compound	system	theory	remark	smallest Ir-Ir separation within the cluster [angstrom]	shortest interatomic distance to N in the surface [angstrom]	cluster net charge from Bader analysis [e]	net spin magnetisation of the cluster by Hirshfeld partitioning [Bohr magnetons]	E_adh (vs. isolated cluster at its as-adsorbed geometry, positive if bound) [eV]
Ir_4/SiO2(101) (α-cristobalite, 4.9 NH2 nm⁻²)	lowest-energy 3D or upright configuration	r2SCAN+rVV10	may include a change of the surface itself; the surface is metastable, as it has a lower form	2.29	2.15	-0.25	2.0	3.03